DFT results

formula; space group; system; method; d_min(P-Ti) [Å]; P offset from the closest perfect-lattice Ti position (a vacancy) [Å]; phosphorus hopping distance [Å]
Ti; P6₃/mmc, #194; P diffusing interstitially, top of the in-plane migration barrier, (001) plane, 6-fold Ti-coordinated P, host Ti off-lattice; r2SCAN; 2.29; 1.43; 1.64